Mo3 S5 Se1, 2D sheet / HSE06@PBE (remark: doubtful) / valence band maximum below the vacuum level: 6.1 eV